DFT results

* GdGaO3(100) (Pnma) with a Cu2SnS3(010) (Cc) overlayer: r2SCAN+rVV10 with HSE06 band edges (remark: 4f levels left out) hole barrier from Cu2SnS3 into GdGaO3 3.42 eV, electron barrier from GdGaO3 into Cu2SnS3 -1.80 eV
* Pt(110) (Fm-3m)/YScO3(100) (Pnma) stack: r2SCAN+rVV10 (remark: this method failed a lab check: work of separation) separation work 1.94 J/m2
* Pt(111) (Fm-3m)/CaH2(100) (Pnma) stack: r2SCAN+rVV10 d_min (film–substrate) 1.57 Å, interface dipole potential 2.22 eV
* P63/mmc Na3As(0001) on P-3m1 CaZn2As2(0001), fit 2: r2SCAN+rVV10 with HSE06 band edges hole barrier from Na3As into CaZn2As2 -0.310 eV, electron barrier from CaZn2As2 into Na3As -0.807 eV
* Cu2GeTe3(010) (Imm2)/Zn2V2O7(110) (C2/m) stack: r2SCAN+rVV10 d_min (film–substrate) 1.99 Å, interface dipole potential -0.836 eV
* LaSb(100) (Fm-3m)/WSe2(0001) (P63/mmc) stack: r2SCAN+rVV10 d_min (film–substrate) 3.38 Å, interface dipole potential -0.0728 eV
* ZrNi2Si3 (space group I4/mmm): DFT (r2SCAN) shear modulus of elasticity 105 GPa, Young's modulus E 261 GPa
* CrBO3 (space group R-3c): DFT (r2SCAN) largest site-resolved magnetic moment 2.44 μB, net magnetization 0.00 T, ferromagnetic stabilization energy relative to the lowest competing magnetic order -3 meV per magnetic atom
* P42/mnm RuO2(100) on R3m BaTiO3(11-20): r2SCAN+rVV10 (remark: this method failed a lab check: work of separation) separation work 1.56 J/m2
* Co(0001)/Sr-ended SrHfO3(010) (orthorhombic perovskite structure) stack: r2SCAN+rVV10 with HSE06 band edges n-type barrier height 2.18 eV
* MgAl2Se4(0001) (R-3m)/BP(110) (F-43m) stack: r2SCAN+rVV10 separation work 0.255 J/m2, d_min (film–substrate) 3.69 Å, interface dipole potential -0.244 eV
* TmTl(100) (Pm-3m)/Sr2Si(001) (Pnma) stack, lattice match 2: r2SCAN+rVV10 (remark: this method failed a lab check: work of separation) separation work 1.35 J/m2
* SrTiO3(100) (Pm-3m) with a BaMoO4(001) (I41/a) overlayer: r2SCAN+rVV10 with HSE06 band edges hole barrier from BaMoO4 into SrTiO3 -1.38 eV, electron barrier from SrTiO3 into BaMoO4 0.813 eV
* InGaP2(110) covered by HfC: r2SCAN with HSE06 band edges (remark: this method failed a lab check: a barrier's change between two contacts on one III–V crystal; this method failed a lab check: a barrier's change between two nitrides or other such compounds on Si or Ge) n-type barrier height 0.824 eV, p-type barrier height 0.909 eV
* R-3m PtCoO2(0001) on R-3m NaTlO2(10-14): r2SCAN+rVV10 with HSE06 band edges (remark: this method failed a lab check: a barrier's change between two metals on one substrate) n-type barrier height -0.533 eV, p-type barrier height 2.36 eV
* TaGa (space group Cmcm): DFT (r2SCAN) ΔH_f -0.3 eV/atom
* CdTe(111)B (F-43m) with a WS2(0001) (P63/mmc) overlayer: r2SCAN+rVV10 with HSE06 band edges hole barrier from WS2 into CdTe -0.420 eV, electron barrier from CdTe into WS2 -0.207 eV
* Ca3WO6(010) (P21/c) with a GaAs(110) (F-43m) overlayer: r2SCAN+rVV10 with HSE06 band edges hole barrier from GaAs into Ca3WO6 3.44 eV, electron barrier from Ca3WO6 into GaAs 0.122 eV
* ZrOS(100) (P213) with a Sr3As4(110) (Fdd2) overlayer: r2SCAN+rVV10 with HSE06 band edges hole barrier from Sr3As4 into ZrOS 1.38 eV, electron barrier from ZrOS into Sr3As4 -0.971 eV
* a-Al0.8Tb0.2O0.91N0.39 on a 4H-SiC substrate: DFT (r2SCAN) (remark: a learned potential made the glass) insulator density 4.34 g/cc, relative permittivity of the insulating film at optical frequencies 3.51
* SrMg2Bi2(0001) (P-3m1) with a SrCl2(111) (Fm-3m) overlayer: r2SCAN+rVV10 with HSE06 band edges hole barrier from SrCl2 into SrMg2Bi2 -4.96 eV, electron barrier from SrMg2Bi2 into SrCl2 1.12 eV
* Rh(111) on Ga2O3(010) (β-gallia structure): r2SCAN+rVV10 interface distance d_int 1.87 Å
* R-3m MgCN2(01-12) on Fm-3m MgS(100): r2SCAN+rVV10 separation work 0.386 J/m2, d_min (film–substrate) 2.20 Å, interface dipole potential -0.870 eV
* YSi2(10-10) (P6/mmm)/BaTiO3(11-20) (R3m) stack: r2SCAN+rVV10 (remark: this method failed a lab check: work of separation) separation work 0.858 J/m2
* LiCl(100) (Fm-3m) with a Sc4C3(100) (I-43d) overlayer: r2SCAN+rVV10 with HSE06 band edges hole barrier from Sc4C3 into LiCl 4.92 eV, electron barrier from LiCl into Sc4C3 -2.01 eV
* P63/mmc V2AlC(0001) on I-42d AgInSe2(110), fit 2: r2SCAN+rVV10 with HSE06 band edges (remark: this method failed a lab check: a barrier's change between two metals on one substrate) n-type barrier height -0.421 eV, p-type barrier height 1.30 eV
* ThO2(111) (Fm-3m)/BaSe(100) (Fm-3m) stack: r2SCAN+rVV10 separation work 0.482 J/m2, d_min (film–substrate) 2.73 Å, interface dipole potential 0.160 eV
* P63/mmc MoSe2(0001) on P63mc CdSe(0001)B, fit 2: r2SCAN+rVV10 separation work 0.376 J/m2, d_min (film–substrate) 2.77 Å, interface dipole potential -0.405 eV
* Bi2Ru2O7(111) (Fd-3m)/InSe(0001) (P63/mmc) stack: r2SCAN+rVV10 with HSE06 band edges (remark: this method failed a lab check: a barrier's change between two metals on one substrate) n-type barrier height -0.305 eV, p-type barrier height 1.43 eV
* Pm-3n Nb3Au(100) on Fm-3m MgS(100), fit 2: r2SCAN+rVV10 with HSE06 band edges (remark: this method failed a lab check: a barrier's change between two metals on one substrate) n-type barrier height 0.975 eV, p-type barrier height 2.86 eV
* Ga2AsP(110) covered by Yb: r2SCAN with HSE06 band edges (remark: this method failed a lab check: a barrier's change between two contacts on one III–V crystal; this method failed a lab check: a barrier's change between two nitrides or other such compounds on Si or Ge) n-type barrier height 1.03 eV, p-type barrier height 0.773 eV
* PdTe(10-11) (P63/mmc)/As2Se3(010) (P21/c) stack: r2SCAN+rVV10 d_min (film–substrate) 2.44 Å, interface dipole potential 0.152 eV